Simulation summary

Formula & System & Theory & Remark & Result \\
\hline
orthorhombic Cr₃C₂(001) deposited on cubic CaO(100) & - & r2SCAN+rVV10 & this method failed a lab check: work of separation & work of separation 1.08 J/m² \\
crystalline ScTaN2 on amorphous Al2O3 with 4.5 O/nm² between them & - & r2SCAN & a learned potential made the glass; this method failed its lab check & effective work function 5.074 eV \\
tetragonal VNi₃(001) deposited on HfO₂(001) [Pbca] & - & r2SCAN+rVV10 & - & shortest distance across 1.87 Å; interface dipole -0.15 eV \\
Si-terminated X1 oxyorthosilicate-type La₂SiO₅(010)–Fe(110) interface & - & r2SCAN+rVV10 & this method failed a lab check: a work of adhesion's change between two substrates & work of separation 1.12 J/m²; work of adhesion (at most twice the metal's surface energy) 1.12 J/m²; contact angle 127 degrees \\
Cmcm ZrSi(010) on P-4m2 InGaP2(001) [zincblende (100)] & - & r2SCAN+rVV10 with HSE06 band edges & this method failed a lab check: a barrier's change between two metals on one substrate & electron barrier 0.80 eV; hole barrier 0.98 eV \\
interstitial H at the Ti₅Si₃(101̄1)/Si(001) interface & 1.69×10¹⁴/cm² & HSE06 & an idealized interface; the same calculation in r2SCAN failed its lab check & electron barrier 0.17 eV; hole barrier 0.98 eV \\
SiGe(001)/PdAs₂ interface & - & r2SCAN & - & interface energy 0.80 J/m² \\
GaSb(110)/Pb interface & - & r2SCAN with HSE06 band edges & this method failed a lab check: a barrier's change between two contacts on one III–V crystal; this method failed a lab check: a barrier's change between two nitrides or other such compounds on Si or Ge & electron barrier 0.52 eV; hole barrier 0.01 eV \\
GaAs(001)/RhSi interface & - & r2SCAN & - & interface energy 1.33 J/m² \\
AlN(0001̄)/ZrNi₂Ga interface & - & r2SCAN with HSE06 band edges & this method failed its lab check & electron barrier 2.43 eV; hole barrier 3.18 eV \\
B in place of Si at the interface of TiN(111) on Si(111) & 1.95×10¹⁴ per cm² & r2SCAN & a lone dopant may differ; an idealized interface; this method failed its lab check & shift of the electron barrier (doped less clean) 0.21 eV \\
cubic K₂Se(110) deposited on chalcopyrite CuBS₂(101) & - & r2SCAN+rVV10 & - & work of separation 0.74 J/m²; shortest distance across 2.35 Å; interface dipole -1.55 eV \\